Simulation summary

Task: estimate the r2SCAN result for an In atom (with a share of the trapped electrons; neighbours O at 2.03, 2.26 and 2.30 Å; nearest metal Ga at 2.66 Å; 1.45 Å from the defect) at an O vacancy (charge 0; the missing O was bonded to 2 In and 1 Ga; nearest metals In at 1.4 Å, Ga at 1.8 Å, In at 2.9 Å, In at 3.3 Å and Zn at 3.5 Å) in amorphous In-Ga-Zn oxide (In:Ga:Zn = 3:1:1) (remark: such values missed their lab check, which had only other elements; a learned potential made the glass; includes a lasting rearrangement of the glass).
Answer: quadrupole coupling C_Q of ¹¹⁵In -519 MHz and field-gradient asymmetry η 0.42

Q: What does r2SCAN give for platinum incorporated on the aluminum sublattice in corundum (Al2O3) (overall spin moment 1 μB when the defect charge is +2, 0 μB when it is +1) (remark: one charge would lose its carrier to a band; such values missed their lab check)?
A: The effective phonon energy (charge +2, along the +2/+1 configuration coordinate) is 59 meV, the relaxation energy (charge +1, from the geometry of charge +2) is 0.72 eV, the Huang Rhys factor (charge +1, from the geometry of charge +2) is 8.2, the effective phonon energy (charge +1, along the +2/+1 configuration coordinate) is 72 meV and the emission width at 0 K (electron capture at charge +2) is 0.63 eV.

Q: What does r²SCAN+rVV10 give for the etch step (*Si)Si(OH)3 + H2O(g) + NH3(g) → *SiH + NH3(g) + Si(OH)4(g) (H2O breaking the last Si-Si back bond, with NH3 as the proton's relay; once the site has reacted with 2 H2O) on H/Si(110) at a coverage of one H on every top-layer Si atom (computational cell spanning 1.25 nm² in the surface plane)?
A: The zero-point correction to the co-adsorption energy of both molecules before reaction is 0.19 eV.

Q: What does HSE06-D3(BJ)//r²SCAN+rVV10 give for the etch step *Ga + *OH + HF(g) + HF(g) → *Ga-F + HF(g) + H2O(g) (HF turning OH into H2O, with a second HF as the proton's relay) on hydroxylated β-Ga2O3(010) (5.8 nm⁻² terminal OH, 5.8 nm⁻² bridging OH) (computational cell spanning 1.37 nm² in the surface plane) (remark: not checked against measurements; a higher saddle may lie on the way; the saddle covers only a later part of the step)?
A: The activation barrier (from the adsorbed state) is 0.08 eV and the transition-state energy (relative to the separated reactants) is -1.36 eV.

Q: What does optB86b-vdW on r²SCAN geometries give for cadmium diffusion via vacancies in cubic Al3Sc (space group Pm-3m) (substitutional on the Al site, paired with an Al vacancy, chemical potentials limited by the elemental phases or spontaneous vacancy formation, competing compounds neglected) (remark: the same calculation in r2SCAN missed its lab check; diffusion in real samples may be far faster)?
A: The activation energy of diffusion with equilibrium vacancies (Al-rich) is 2.38 eV and the activation energy of diffusion with equilibrium vacancies (Sc-rich) is 1.74 eV.

Q: What does rev-vdW-DF2 give for H2* on C6H6-precovered Mo(321), 1.8 C6H6 nm⁻² (1.67 nm² of surface per periodic cell) (remark: it may split as it lands)?
A: The net Bader charge on the adsorbate is -0.19 e, the work function change on adsorption is -0.01 eV and the highest harmonic wavenumber of the adsorbate is 2352 cm-1.

Q: What does PBEsol give for a single W adatom on Cu(100) with 0.25 ML Co substituted into the top layer (remark: a lower site may have been missed; the adatom is metastable, as it's lower once it enters or rearranges the surface; functionals disagree on its spin; the added element's arrangement is assumed)?
A: The energy change on exchange with a surface atom is -0.737 eV.

Task: estimate the r2SCAN result for a defect pair of titanium incorporated on the hafnium sublattice and the nitrogen interstitial in monoclinic HfO2 (space group P21/c) (N↑ − N↓ equivalent to 1 μB at q = -2 and 0 μB at q = -3, higher-lying local minimum at q = -2) (remark: one charge is never the lowest (negative U); the same atoms are lower as another defect; such barriers missed their lab check, and real ones can be far lower).
Answer: classical capture barrier from the configuration-coordinate curves (electron capture at charge -2) 0.26 eV and Marcus capture barrier (electron capture at charge -2) 0.12 eV

Q: What does r2SCAN give for a metal with a share of the trapped electrons at interstitial H (charge -1; with two electrons trapped on metals) in amorphous oxide with a metal composition of In:Ga:Zn = 1:2:1 (remark: such values missed their lab check; a learned potential made the glass; some sites may ionize in a larger cell; most sites include a lasting rearrangement of the glass; most sites are probably less stable than at charge +1)?
A: The size of the quadrupole coupling C_Q of ⁷¹Ga (mean over 17 sites where that is Ga) is 20.6 MHz, the size of the quadrupole coupling C_Q of ⁷¹Ga (lowest of 17 sites where that is Ga) is 8.0 MHz, the size of the quadrupole coupling C_Q of ⁷¹Ga (highest of 17 sites where that is Ga) is 27.4 MHz and the scatter (1σ) of the size of the quadrupole coupling C_Q of ⁷¹Ga (over 17 sites where that is Ga) is 6.3 MHz.

Task: estimate the LAK on r²SCAN geometries result for an O atom (bonded to 1 Ga and 3 Zn; to 1 Ga and 2 Zn without the defect; 3.43 Å from the defect) at interstitial H (charge -1; as H on metal; nearest metals Ga at 1.6 Å, Zn at 2.1 Å, Ga at 2.3 Å, Ga at 2.9 Å and Ga at 3.1 Å) in amorphous Ga-Zn oxide (Ga:Zn = 2:1) (remark: such values missed their lab check; a learned potential made the glass; usually not the lowest form at this charge; includes a lasting rearrangement of the glass; the sign means little, as η is near 1).
Answer: quadrupole coupling C_Q of ¹⁷O 3.08 MHz

Task: estimate the HSE06 on r²SCAN geometries result for an O atom (bonded to 3 Ga at 1.83 to 2.07 Å) in amorphous Ga-Zn oxide (Ga:Zn = 5:1) (defect-free, quenched sample 5) (remark: such values missed their lab check; a learned potential made the glass).
Answer: quadrupole coupling C_Q of ¹⁷O 5.81 MHz

Q: What does RPBE ΔSCF on r²SCAN+rVV10 geometries give for a surface Si atom (bonded to 3 Si and 4 Ti, and to Si of the adsorbate; 0.1 Å above the adsorbate-free surface's top heavy atom) beside reacted SiMeCl3 (split into CH3Cl2Si (on Si and Ti) and Cl (on Ti)) on bare C54-TiSi2(001) (coverage 0.64 per nm²) (remark: its lab check passed, but had no case like this; the thin slab distorts; the surface is metastable, as it has a lower form; other products may be lower)?
A: The core-level Si 2p3/2 binding energy (from the Fermi level, calibrated to one measured line) is 99.48 eV and the core-level Si 2p3/2 binding-energy shift (relative to the substrate's own line) is 0.41 eV.

Q: What does DD-PBE0 on HSE06 geometries give for S on O's site next to Sn on Si's site in alpha-quartz SiO2 (space group P3221) (charge +1, spin 1/2, about C1 symmetry, nucleus: Sn with 3 O at 1.88 to 1.91 Å and 1 S at 2.45 Å, part of the defect, 2.45 Å from the atom with the most spin)?
A: The net spin on the atom (in its Voronoi cell) is -0.005 electrons.

Task: estimate the r2SCAN result for a defect pair of a vacancy on the zinc sublattice and the hydrogen interstitial in cubic SZn (charge -1, C3v symmetry, local vibrational mode: the highest of 3, mainly a stretch of S-H).
Answer: share of the mode's kinetic energy (on the defect's H) 0.97, share of the mode's kinetic energy (on an S 1.36 Å from the defect's H) 0.03 and angle of the motion from a ⟨111⟩ direction (for the defect's H) 0 degrees

Task: estimate the r2SCAN result for selenium incorporated on the oxygen sublattice in monoclinic O2Zr (space group P21/c) (O site (3 × Zr, 2.05–2.16 Å), q = +2) (remark: such values missed their lab check).
Answer: initial-state O 1s binding-energy shift from the perfect crystal (one atom 2.3 Å from the defect's centre) 1.77 eV, initial-state O 1s binding-energy shift from the perfect crystal (one atom 2.4 Å from the defect's centre) 0.83 eV, initial-state O 1s binding-energy shift from the perfect crystal (one atom 2.7 Å from the defect's centre, the lower in value of 2 sorts there) 0.54 eV, initial-state O 1s binding-energy shift from the perfect crystal (one atom 2.7 Å from the defect's centre, the higher in value of 2 sorts there) 0.68 eV, initial-state O 1s binding-energy shift from the perfect crystal (one atom 2.8 Å from the defect's centre, the lower in value of 2 sorts there) 0.09 eV and initial-state O 1s binding-energy shift from the perfect crystal (one atom 2.8 Å from the defect's centre, the higher in value of 2 sorts there) 0.48 eV

Q: What does r2SCAN give for a defect pair of silicon incorporated on the lanthanum sublattice and strontium incorporated on the lanthanum sublattice in A-La2O3 (charge -2, C1 symmetry, local vibrational mode: the highest of 2, mainly a stretch of O-Si) (remark: its lab check passed, but had no case like this; the structure may be metastable in r2SCAN)?
A: The harmonic wavenumber is 704 cm-1, the harmonic wavenumber (³⁰Si in place of ²⁸Si at the defect's Si) is 696 cm-1 and the harmonic wavenumber (¹⁸O in place of ¹⁶O at an O 1.71 Å from the defect's Si) is 682 cm-1.

Task: estimate the rev-vdW-DF2 result for the reaction Zr(cyclo[CCHCHCHCH])(Cp)* → Zr(Cp)* + cyclo[CCHCHCHCH]* on Al-terminated D023-ZrAl3(110) (remark: this method puts whole depositions too far uphill; an adsorbate's ring lies on the surface, and has nearly left its metal).
Answer: reaction energy (each species adsorbed separately) 0.19 eV

Task: estimate the HISS + one-dimensional multiphonon theory with HSE06 coupling result for a vacancy of O next to interstitial H in HfZrO4 (space group Pc) (on the O site with 2 Hf + 2 Zr neighbours at a mean 2.19 Å, net spin 1 μB at charge 0 and 0 μB at charge -1, in a metastable form at charge 0) (remark: one charge is never the lowest (negative U); one vibration describes it poorly; near or past the s-wave limit, so it only shows fast capture; such values missed their lab check badly, and real capture can be far faster).
Answer: direct multiphonon capture cross-section at 300 K (electron capture at charge 0) 9.3e-14 cm²

Task: estimate the rev-vdW-DF2 result for acac adsorbed on Al-terminated θ-CuAl2(001) precovered with 10.9 Al per nm² (1.83 nm² cell, acac: acetylacetonate) (remark: this method missed its lab check on clean surfaces; the surface itself rearranges; the layer rearranges into a higher form than its reference, and a lower one may exist).
Answer: formation energy (against CH4(g), H2O(g) and H2(g)) 2.95 eV

Task: estimate the harmonic transition-state theory on rev-vdW-DF2 result for the reaction WCl5* + H* → WCl4* + HCl* on Si-terminated tetragonal WSi2(112) precovered with 7.2 H per nm² (1.24 nm² cell) (remark: this method missed its lab check on clean surfaces' barriers; the layer rearranges into a higher form than its reference, and a lower one may exist; the barrier may be too low, as DFT didn't follow the whole path; DFT didn't follow the whole path; may be too fast, as any rise to the separated fragments isn't counted).
Answer: log10 of the forward rate constant in s⁻¹ (200 °C, per site at unit coverages) -1.0, log10 of the forward rate constant in s⁻¹ (300 °C, per site at unit coverages) 1.5 and log10 of the forward rate constant in s⁻¹ (400 °C, per site at unit coverages) 3.2

Q: What does PBEsol on r²SCAN geometries give for the recoil ejection of Al from the surface of bare (10-10)-oriented AlN surface (Al recoil at polar 50° from the outward normal, random open azimuth, Al 0.21 Å below the topmost atom with 3 bonds to surface N atoms, 0.93 nm² slab cell, 0 K) (remark: not checked against measurements)?
A: The frozen-atom removal energy (to take neutral Al far away with every atom frozen) is 11.94 eV.

Q: What does r²SCAN+rVV10//rev-vdW-DF2 give for the elementary step SiH3CH3* → SiH2CH3* + H* on the Si termination of NbSi2(10-12) at 6.5 nm⁻² Br precoverage (1.53 nm² of surface per periodic cell) (remark: the same calculation in rev-vdW-DF2 missed its lab check on clean surfaces' barriers; the surface itself rearranges; an adsorbed state may be short-lived)?
A: The activation barrier from the adsorbed reactant is 0.79 eV.

Q: What does transition-state theory with Eckart tunneling on ωB97M-V//ωB97X-D3(BJ) give for the gas-phase reaction Hf(CH3O)3Cp + HOSiH2OSiH2OH → Hf(OSiH2OSiH2OH)(CH3O)2Cp + CH3OH (second reactant: a molecular model of a pair of neighbouring silanols; surface modeled: silica) (remark: not checked against measurements; a proton relay through the neighboring OH wasn't searched, and can be far lower; overstated, as the saddle lies below the reactants)?
A: The log10 of the reaction probability per collision (100 °C, high-pressure limit) is -0.9 and the log10 of the reaction probability per collision (200 °C, high-pressure limit) is -2.5.

Task: estimate the rev-vdW-DF2 result for the band of the Hf-Cl stretch of Cl bonded to Hf (the lower in wavenumber of 2 such; one mode per cell) at the reacting site after the step S-H* + HfCl4 → S-HfCl3* + HCl on Ge(100)-(2×1) with coadsorbed SH and H (one pair per dimer, all SH along one edge of the dimer row) (cell covering 1.3 square nanometres) (remark: the product may have lower forms).
Answer: harmonic wavenumber 309 cm-1

Task: estimate the PBE0-D3(BJ)//ωB97X-D3(BJ) result for the gas-phase ligand exchange MoHCp(CO)3 + AlCl3 → MoCpCl(CO)3 + AlHCl2 (remark: not checked against measurements).
Answer: reaction enthalpy at 298 K 114.4 kJ/mol

Q: What does r²SCAN ΔSCF give for a defect pair of magnesium incorporated on the gallium sublattice and oxygen incorporated on the arsenic sublattice in AsGa (charge 0, atom: O with 2 Ga at 1.97 Å and 1 Mg at 2.00 Å, part of the defect) (remark: such values missed their lab check; one k-point can split like atoms by about 0.3 eV)?
A: The core-level O 1s binding-energy shift (relative to O on As's site at charge +1) is -0.37 eV, the initial-state part of the O 1s shift (relative to O on As's site at charge +1) is -0.68 eV and the final-state (screening) part of the O 1s shift (relative to O on As's site at charge +1) is 0.31 eV.

Task: estimate the harmonic transition-state theory on optB88-vdW//rev-vdW-DF2 result for the reaction HCOOH* → HCO* + OH* on Ru(0001) precovered with 1.3 dmbd per nm² (1.59 nm² cell, dmbd: 2,3-dimethylbutadiene) (remark: the same calculation in rev-vdW-DF2 missed its lab check on clean surfaces' barriers).
Answer: log10 of the forward rate constant in s⁻¹ (200 °C) 11.5, log10 of the forward rate constant in s⁻¹ (300 °C) 11.6 and log10 of the forward rate constant in s⁻¹ (400 °C) 11.7

Q: What does LAK on r²SCAN geometries give for an O atom (neighbours Ga at 1.90 Å (which has 4 O), Zn at 2.06 Å (4 O), In at 2.10 Å (4 O), In at 2.29 Å (5 O); 2.2 Å from the defect) at an O vacancy (charge +2; the missing O was bonded to 2 In, 1 Ga and 1 Zn; nearest metals In at 2.1 Å, Zn at 2.3 Å, Ga at 2.5 Å, In at 2.7 Å and In at 3.4 Å) in amorphous oxide with a metal composition of In:Ga:Zn = 4:2:3 (remark: such values missed their lab check; a learned potential made the glass)?
A: The quadrupole coupling C_Q of ¹⁷O is 1.82 MHz and the field-gradient asymmetry η is 0.34.

Q: What does DD-PBE0 on HSE06 geometries give for a defect pair of sulfur incorporated on the phosphorus sublattice and a vacancy on the phosphorus sublattice in InP (charge +1, spin 1/2, about C1 symmetry, nucleus: In with 2 P at 2.63 to 2.71 Å and 2 In at 3.22 to 3.23 Å, 3.22 Å from the atom with the most spin) (remark: this charge is never the stable one)?
A: The net spin on the atom (in its Voronoi cell) is 0.149 electrons.

Task: estimate the RPBE on rescaled rev-vdW-DF2 geometries result for Rh in place of one Si atom 0.7 Å below the Si/Ti-terminated TiSi(210) surface (axes b < c < a) (remark: the same calculation in rev-vdW-DF2 missed its lab check on pure metals).
Answer: substitution energy (Rh taken from solid Rh, Si returned to solid Si) 0.64 eV and segregation energy (from the like site 5.0 Å deep, negative if this site is favored) -0.21 eV

Q: What does transition-state theory on HSE06-D3(BJ)//r²SCAN+rVV10 with a ωB97M-V cluster correction give for the etch step (*N)2(*NH)Ge(NH2) + HF(g) + H2O(g) → (*N)2(*NH)GeF + H2O(g) + NH3(g) (HF replacing NH2, with H2O as the proton's relay; Ge in place of the reacting Si atom) on β-Si3N4(0001) with 6.0 × 10¹⁴ NH2/cm² and 6.0 × 10¹⁴ NH/cm² (computational cell spanning 1.50 nm² in the surface plane) (remark: r2SCAN+rVV10 missed its lab check on barriers)?
A: The log10 of the rate constant of crossing the barrier in s⁻¹ (from the adsorbed state, 25 °C) is -4.8, the log10 of the rate constant of crossing the barrier in s⁻¹ (from the adsorbed state, 250 °C) is 2.8 and the log10 of the rate constant of crossing the barrier in s⁻¹ (from the adsorbed state, 600 °C) is 6.8.

Q: What does r²SCAN+rVV10//rev-vdW-DF2 give for the reaction AlH2Cl* → AlH2* + Cl* on Al/Cu-terminated η2-CuAl(001) (axes b < c < a) (remark: this method puts whole depositions too far uphill)?
A: The reaction energy (each species adsorbed separately) is 0.09 eV.